First-principles data

optB88-vdW//rev-vdW-DF2 gives NH adsorbed on Cu(111) (0.9 nm² cell) (remark: the surface itself rearranges) an average formation energy per adsorbed species at 6.7 per square nanometre, relative to NH₃ and H₂ in the gas phase of 0.80 eV and an average formation energy per adsorbed species at 8.9 per square nanometre, relative to NH₃ and H₂ in the gas phase of 0.99 eV.
DFT-PBEsol predicts that substitutional Ti on the Al site at the Σ3 (112)[1-10] symmetric tilt grain boundary of CsCl-type NiAl (one solute atom per 0.80 nm²) (remark: not checked against measurements) has a Δ(2γ_int) per solute atom in the Rice-Wang model, solute at its most stable site on either fracture surface (negative = embrittling) of -0.05 eV.
r2SCAN+rVV10 predicts that w-Al₀.₇₅Sc₀.₂₅N:La with La at 8.33% of cation sites ((0001) film at -2% biaxial strain, one quasi-random Al32Sc12La4N48 cell, uniform polarization reversal through the layered hexagonal structure) has a volume per cation site at the transition state of 22.62 Å³, a (c/a)_TS of 1.556 and a theoretical electronic band gap (at the transition state) of 1.95 eV.
scalar-relativistic Hartree-Fock predicts that the Al–Si pair (neutral atoms, isolated) (lowest electronic state found, relative to the separate atoms) (remark: not checked against measurements) has a pair interaction energy at an interatomic distance of 0.4 Å of 887.7 eV, a pair interaction energy at an interatomic distance of 0.45 Å of 687.8 eV, a pair interaction energy at an interatomic distance of 0.5 Å of 535.4 eV, a pair interaction energy at an interatomic distance of 0.6 Å of 302.2 eV, a pair interaction energy at an interatomic distance of 0.7 Å of 178.9 eV and a pair interaction energy at an interatomic distance of 0.8 Å of 112.2 eV.
optB88-vdW//rev-vdW-DF2 predicts that the reaction H2* → 2 H* on Ru(0001) precovered with 2.0 tmm per nm² (1.02 nm² cell, tmm: trimethylenemethane) (remark: the same calculation in rev-vdW-DF2 missed its lab check on clean surfaces' barriers) has an activation barrier relative to the adsorbed reactant of 0.01 eV, a reverse activation energy relative to the separately adsorbed products of 0.78 eV, a transition-state energy relative to the gas-phase reactant of -0.34 eV and an ETS(covered) − ETS(clean), both relative to the gas phase of 0.05 eV.
rev-vdW-DF2 with HSE06 band edges gives a Ti(Ge) center in Ge (with the pure elements as reservoirs) (remark: an unsure finite-size correction; not checked against measurements) a defect formation energy at mid-gap of 1.23 eV and a most stable charge state with the Fermi level at midgap of 0.00 e.
ωB97X-D3(BJ) gives gaseous Ru(CO)4(thf)⁺ (doublet, cation of: tetracarbonyl(tetrahydrofuran)ruthenium) a ∠(C–Ru–O)_max of 169 deg.
vdW-DF2 predicts that F2 adsorbed on bare RuAl(110) (coverage 1.00 per nm², reacted: split into 2 × F (on Al and Ru), 1 F-F bond opened) has a shortest F_ads–Al_surf bond distance of 1.77 Å.
DFT (r2SCAN) predicts that the (Hᵢ–Oᵢ) defect complex in cubic O₃Y₂ [Ia-3, cubic] (charge -1) has a net atomic charge from Bader analysis for one Y atom 2.8 Å from the center of the defect of 2.23 e, a mean QTAIM charge q(O) of 2 atoms 2.9 Å from the centre of the defect of -1.44 e, a net atomic charge from Bader analysis for one O atom 3.2 Å from the center of the defect of -1.45 e, a mean QTAIM charge q(O) of 2 atoms 3.5 Å from the centre of the defect of -1.47 e, a net atomic charge from Bader analysis for one O atom 3.6 Å from the center of the defect of -1.47 e and a net atomic charge from Bader analysis for one Y atom 3.8 Å from the center of the defect of 2.21 e.
r2SCAN-D4//ωB97X-D3(BJ) predicts that the gas-phase ion-pair formation e⁻ + MgCp(NHMe) → MgCp⁻ + NHMe⁺ (rearranged) + e⁻ (remark: not checked against measurements) has an Eth (thermochemical, 0 K) of 8.34 eV.
DFT (r2SCAN) predicts that Ti on Al's site at the antiphase boundary on (111) in Al3Sc [Pm-3m] (with a shift of 1/2[1-10]) has a QTAIM charge of Ti in the site adjacent to the fault plane of 0.65 e, a dNN(Ti), site closest to fault plane of 2.812 Å, a Bader charge on Ti in the bulk-like region far from the fault of 0.69 e, a nearest-neighbor distance of Ti far from the fault of 2.857 Å and a V_rel (far from the fault) of 5.7 Å³.
RPBE gives Mg lattice-matched in-plane to an Hf(0001) substrate (remark: the same calculation in r2SCAN+rVV10 missed its lab check on wetting; the slab's magnetism may be an artefact) a ΔE per atom for adding monolayer 1 from unstrained bulk metal (< 0 for wetting) of -0.40 eV, a ΔE per atom for adding monolayer 2 from unstrained bulk metal of -0.11 eV, a ΔE per atom for adding monolayer 3 from unstrained bulk metal of -0.05 eV, an excess surface energy of the monolayer-covered substrate over the bare substrate, bulk-metal reference of -0.71 J/m^2, an adsorption energy per atom of the first monolayer, free-atom reference (positive = exothermic) of 1.73 eV and an energy per atom for the first ML to go subsurface, under the outermost substrate layer of 0.82 eV.
rev-vdW-DF2 gives the band of the N-H stretch of hydrogen-bonded NH bonded to two Si (2 modes per cell) at the reacting site after the step N-H* + SiMe2(NMe2)2 → N-SiMe2(NMe2)* + HNMe2 on β-Si₃N₄(0001) with surface densities of 6.0 nm⁻² for NH₂ and 6.0 nm⁻² for NH (1.5 nm² cell) (remark: not checked against measurements; the product may have lower forms) an IR intensity per cell with the field normal to the surface of 58 km/mol.
optB88-vdW on rev-vdW-DF2 geometries gives an ordered monolayer of the amine C12H27N (R-NH2 → RNH2*, R = dodecyl) on clean Mo(110) single-crystal surface (4.77 molecules per nm², 1 per cell) (remark: not checked against measurements; noisy by about 0.05 eV) a work function of the surface without the monolayer of 4.85 eV.
HSE06-D3(BJ)//r2SCAN+rVV10 gives the etch step (*O)2SiF2 + CH3F(g) → (*O)SiF3 + *OCH3 (CH3F breaking the Si-O back bond; once the site has reacted with 1 HF) on (101) surface of α-cristobalite SiO₂ with a single-silanol density of 4.9 nm⁻² (1.63 nm² cell) (remark: r2SCAN+rVV10 missed its lab check on barriers) an activation energy from the adsorbed state of 2.82 eV, a ΔE‡ measured from the separated reactants of 2.41 eV and an Ea,rev of 2.61 eV.
r2SCAN-D4//ωB97X-D3(BJ) predicts that the gas-phase ion-pair formation e⁻ + HfCl(OEt) → HfCl⁺ + OEt⁻ + e⁻ (remark: not checked against measurements; the spin-orbit correction may lower a closed shell slightly too much) has an Eth (thermochemical, 0 K) of 10.60 eV.
RPBE on r2SCAN geometries gives Ti diffusion by exchange with a vacancy in hexagonal Si₂Ta [P6₂22, hexagonal] (on Ta's site, paired with a vacancy of Ta, rich limits set by the pure elements or spontaneous vacancies, ignoring other compounds) (remark: the same calculation in r2SCAN missed its lab check; an upper bound; diffusion in real samples may be far faster) a diffusion activation energy at the equilibrium vacancy concentration under Ta-rich conditions of 8.28 eV and a diffusion activation energy at the equilibrium vacancy concentration under Si-rich conditions of 6.94 eV.
ωB97M(2)//PBE0-D3(BJ) predicts that the gas-phase reaction Mg(dmap)2 + H2O → Mg(OH)(dmap) + Hdmap (dmap: 1-dimethylamino-2-propoxo) (remark: not checked against measurements; the saddle lies below the separated products; the reactants first form a complex; the barrier from the reactants' complex may be much higher) has an apparent enthalpy barrier of the single step at 298 K, relative to infinitely separated reactants of -70.3 kJ mol⁻¹.
rev-vdW-DF2 predicts that W on Mo's site beside a vacancy of Se in free-standing monolayer 2H-MoSe2 (remark: a lower bound, as the guest's own compounds aren't counted; not checked against measurements) has an E_f (q = 0, Mo-rich, μ_W = μ(bcc W)) of 2.08 eV and an E_f (q = 0, Se-rich, μ_W = μ(bcc W)) of 1.15 eV.
hybrid DFT (HSE06) predicts that a H(P) center in zinc-blende AlP (with the pure elements as reservoirs) (remark: not checked against measurements) has a defect formation energy at mid-gap of 3.93 eV, a most stable charge state with the Fermi level at midgap of 2 e, a ΔEf(q = +2) with the Fermi energy at the VBM of 1.65 eV, a ΔEf(q = 0) with the Fermi energy at the VBM of 4.04 eV and a ΔEf(q = -1) with the Fermi energy at the VBM of 6.25 eV.
RPBE on rescaled r2SCAN geometries predicts that one additional O atom incorporated in an amorphous Ru₅₀Ta₅₀ matrix (mean over cells, without zero-point energy) (remark: not checked against measurements; for H in metallic glasses such barriers are mostly above the measured ones; a learned potential made the glass) has an activation energy Qp for permeation from gaseous triplet O₂ on a per-atom basis of -1.20 eV and a diffusion activation energy ED of 1.55 eV.
r2SCAN+rVV10 predicts that the reaction InCH3(g) → InCH3* (adsorption of a growth species) on bare AlN(11-20) (1.07 nm² cell) (remark: not checked against measurements) has an adsorption energy (negative if bound) of -2.44 eV.
optB88-vdW//rev-vdW-DF2 gives CH3CNCH adsorbed on Ir(111) (remark: the same calculation in rev-vdW-DF2 missed its lab check) a ΔEf (vs. CH₄(g), NH₃(g), H₂(g)) of 3.06 eV.
DLPNO-CCSD(T)/CBS//B3LYP-D4 plus ωB97M-V/SMD solvation gives the splitting of the Si-H bond of the SiGe model compound Si(GeH₃)F₂-H by the F⁻ anion in water (3 further explicit waters, etchant at 1 mol/L, associative path) (remark: this method missed its lab check) a Gibbs free energy of the reactant complex relative to the separated reactants at 25 °C of 50.7 kJ mol⁻¹, a relative free energy ΔG of the adduct IM1 at 25 °C (separated reactants taken as zero) of -7.8 kJ mol⁻¹, a Gibbs energy of the second transition state relative to the separated reactants (Si-O forms and Si-F breaks, 25 °C) of 58.2 kJ/mol, a ΔG(separated reactants → adduct Int2) at 25 °C of 33.2 kJ mol⁻¹, a G_rel of the 3rd TS (Si-F bond-forming step, T = 25 °C, zero at separated reactants) of 72.5 kJ mol⁻¹ and a free energy of adduct intermediate IM3 with respect to the isolated reactants at 25 °C of 22.0 kJ mol⁻¹.